Computed values

| Formula | Symmetry | System | Method | Remark | Result |
|---|---|---|---|---|---|
| TiSb2 | I4/mcm, #140 | - | PBE | doubtful: it includes the strain energy of another functional's geometry | formation energy -0.4 eV/atom |
| BaFe2OS2 | Pmmn | - | SevenNet-0 (machine-learned potential) | - | volume 23 Å³/atom |
| Ga6AsP2Sb3 | P31m | (10-10) surface, 18.7 Å film | r2SCAN | - | ionization energy 4.6 eV |
| AlGaN2 | P-4m2 | neutral N vacancy (next to 2 Al and 2 Ga), 32-atom cell | r2SCAN+D3(BJ)-ATM | - | calculated widest gap near the Fermi level 2.357 eV; calculated gap between filled and empty levels 0.000 eV |